Computed values

Q: What does r2SCAN give for the (10-10) surface of EuAl3 [P63/mmc]?
A: The work function Φ is 3.22 eV.

Q: What does r2SCAN give for VCuKRbSe<sub>4</sub> [F222]?
A: The weighted surface energy of the Wulff shape is 0.20 J/m², the Wulff area fraction of the main facet family is 43 %, the particle flatness (Wulff model) is 1.3, the particle elongation (Gibbs–Wulff construction) is 3, the equilibrium crystal shape (ECS) sphericity Ψ is 0.77 and the formation energy of a 5 nm nanoparticle is -1.015 eV atom⁻¹.

Task: estimate the r2SCAN result for tetragonal SmRh2Ge2 [P4/nmm, No. 129].
Answer: bulk elastic modulus 150 GPa

Q: What does HSE06 give for Sc<sub>8</sub>V<sub>7</sub>O<sub>32</sub>N [I-42m]?
A: The magnetic moment is 0.00 μ_B/atom.